PdNi5 in P-3m1, (10-10) surface, 11.0 Å film
functional: PBEsol
work function: 4.96 eV

orthorhombic mercuric selenide in Pmmn, (100) surface, thickness t = 8.7 Å
functional: HSE06
remark: doubtful: it includes the strain energy of another functional's geometry
surface energy: 0.14 J/m²

cubic BaNiSb in P2$_1$3, (110) surface, thickness t = 9.7 Å
functional: MACE-MPA-0 (machine-learned potential)
surface energy: 0.60 J/m²

tetragonal AuC$_2$Cs in P4/mmm, (110) surface, thickness t = 6.7 Å
functional: PBEsol
surface energy: 0.12 J/m²

alpha-zinc orthovanadate, silver-on-zinc substitution (Ag$_{\mathrm{Zn}}$) (site 2 of 2), substitution level 1/6
functional: r2SCAN+D3(BJ)-ATM
net spin moment of the cell: 1 μB
largest spin moment on one atom: 0.475 μB

BaAgZn2 in R3m, (11-20) surface, 4.5 Å film
functional: PET-OMAD-S (machine-learned potential)
surface energy: 0.65 J/m²

trigonal Br$_6$CsMnY in P312, (11$\bar{2}$0) surface, thickness t = 3.5 Å
functional: r2SCAN
ionization potential: 6.04 eV

cubic GePtSn in F$\bar{4}$3m, (110) surface, thickness t = 4.4 Å
functional: WC
remark: doubtful: it includes the strain energy of another functional's geometry
surface energy: 0.83 J/m²

Mg2Cd2Zn2Se5S in C2
functional: PBEsol
volume: 24.9 Å³ per atom

monoclinic CoIr$_2$RhY$_2$ in C2/m
functional: r2SCAN
density of states within about 0.4 eV of the Fermi level: 0.894 states/eV per atom
shear modulus (Hill average): 72.48 GPa
Young's modulus (Hill average): 192.2 GPa
highest zone-centre vibration of the computed cell: 242.4 cm⁻¹
energy of mixing from Y2Ir3Rh and Y2Co3Rh in the R-3m structure: 15.05 meV/atom
Poisson's ratio (Hill average): 0.326

rhombohedral AlCu$_2$GaSc$_4$ in R$\bar{3}$m
functional: r2SCAN
density of states within about 0.4 eV of the Fermi level: 0.631 states/eV per atom

rhombohedral Cl$_6$MnNa$_2$Pb in R3, bromine-on-chlorine substitution (Br$_{\mathrm{Cl}}$) (site 1 of 2), substitution level 1/24
functional: HSE06
substitution energy: 0.37 eV

tetragonal AlAs$_5$Ga$_4$ in I$\bar{4}$, (100) surface, thickness t = 13.5 Å
functional: MACE-MPA-0 (machine-learned potential)
surface energy: 0.84 J/m²

tetragonal N$_2$NaTa in I$\bar{4}$2d, (110) surface, thickness t = 7.5 Å
functional: PBEsol
ionization potential: 3.86 eV

tetragonal PdTiZr in P4/nmm, (100) surface, thickness t = 7.9 Å
functional: PBEsol
work function: 3.76 eV

monoclinic C$_6$NbZr$_5$ in C2/m, (010) surface, thickness t = 9.8 Å
functional: r2SCAN+SOC
work function: 2.95 eV

tetragonal Ba$_3$In$_2$O$_4$S$_2$ in I4/mmm
functional: r2SCAN
formation energy: -2.19 eV per atom

tetragonal InPd$_6$Ti in P4/mmm, neutral indium-on-titanium antisite (In$_{\mathrm{Ti}}$), pure-element reservoirs, 32-atom supercell
functional: r2SCAN
formation energy: 1.08 eV

tetragonal Hf$_3$Ir$_2$Mn in P4/mmm
functional: HSE03
density of states within about 0.4 eV of the Fermi level: 0.353 states/eV per atom

Ta2TiC3 in Pmmm, neutral C vacancy (site 1 of 4), 48-atom cell
functional: r2SCAN
mean outward shift of the defect site's first shell of neighbours: 0.081 Å
largest shift of a host atom: 0.090 Å

monoclinic As$_2$Cu$_2$K$_3$Na in Pm
functional: r2SCAN
lattice constant a: 6.048 Å
lattice constant b: 5.634 Å
lattice constant c: 6.353 Å

monoclinic Ag$_2$CaF$_8$Zn in C2/m, (010) surface, thickness t = 3.4 Å
functional: r2SCAN
mean distance to the nearest neighbour: 2.056 Å
distance between the film's outermost nuclei: 2.450 Å
shortest distance between two atoms: 1.936 Å

monoclinic Bi$_2$GeSe$_5$Sn in Cm, (010) surface, thickness t = 11.6 Å
functional: SCAN+rVV10
ionization potential: 4.89 eV

monoclinic La$_2$LiO$_6$Re in P2$_1$/c, (010) surface, thickness t = 8.5 Å
functional: HSE06
net magnetic moment: 0.20 μB per atom